Q: What does r²SCAN+rVV10 give for a neutral B-on-C antisite in YPdBC (P4/nmm, tetragonal) (32 atoms per supercell)?
A: The DOS near EF (about ±0.4 eV) is 0.201 states/eV per atom.

Q: What does DFT-r2SCAN give for a neutral Pd-on-La antisite in La-Pd compound LaPd7 (Fm-3m, cubic) (32 atoms per supercell) (remark: doubtful)?
A: The DOS near EF (about ±0.4 eV) is 1.236 states/eV per atom.